Computed values

1. CaGa4O7 [C2/c], (001) in-plane biaxial strain of -1%: DFT (PBE) (remark: doubtful) harmonic mean of the directional hole effective masses 1.791 m0
2. GeSiO4 [P21/c], +1.5% [001] uniaxial strain: PBE+D3 harmonic mean of the directional hole effective masses 1.357 m0
3. WMoSSe3 [P3m1], (0001) in-plane biaxial strain of +1.5%: PBE+D3(BJ) harmonic mean of the directional hole effective masses 0.766 m0, E_strained − E_unstrained 6.142 meV/atom, direction-averaged in-plane stress σip (positive for tension) 3.447 GPa
4. Pb2CO3Br2 [P4/mbm], at 7.5 GPa: r2SCAN meta-GGA harmonic mean of the directional hole effective masses 0.672 m0
5. In3BP4 [P-43m], at 1.5 GPa: DFT (PBEsol) (remark: doubtful) harmonic mean of the directional hole effective masses 0.461 m0
6. Cu3In2AlO6 [P-3m1], (10-10) in-plane biaxial strain of -0.5%: DFT (PBEsol) (remark: doubtful) harmonic mean of the directional hole effective masses 2.277 m0
7. Na2Li2OTe [R-3m]: DFT (PBEsol) (remark: doubtful) harmonic mean of the directional hole effective masses 0.462 m0
8. BaSrHfZrO6 [Pmmm], -0.5% [001] uniaxial strain: DFT (PBEsol) (remark: doubtful) harmonic mean of the directional hole effective masses 1.247 m0